Simulation summary

1. anatase TiO2 (I41/amd), Sc on Ti's site, charge 0, spin 1/2, about C2v symmetry, nucleus: Sc with 6 O at 2.03 to 2.24 Å, part of the defect, 2.24 Å from the atom with the most spin: hybrid DFT (HSE06) (remark: transition-metal guests' couplings missed their lab check; a lower, rearranged state exists) ⁴⁵Sc principal hyperfine coupling constant (smallest in magnitude) -9.31 MHz, principal ⁴⁵Sc hyperfine coupling constant (second largest in magnitude) -9.62 MHz, ⁴⁵Sc A-tensor principal component of largest magnitude -10.2 MHz, core-polarization contribution to the ⁴⁵Sc isotropic hyperfine coupling constant 0.67 MHz
2. 4H-SiC, Sc–vacancy complex (Sc_Si–V_C), 4H polytype, charge -2, spin 1/2, on the hexagonal site of C and the quasi-cubic site of Si, about Cs symmetry, nucleus: Sc with 4 C at 2.18 to 2.95 Å, part of the defect and with the most spin: hybrid DFT (HSE06) (remark: transition-metal guests' couplings missed their lab check) ⁴⁵Sc principal hyperfine coupling constant (smallest in magnitude) -0.88 MHz, principal ⁴⁵Sc hyperfine coupling constant (second largest in magnitude) -19.3 MHz, ⁴⁵Sc A-tensor principal component of largest magnitude 74.2 MHz, core-polarization contribution to the ⁴⁵Sc isotropic hyperfine coupling constant -22.9 MHz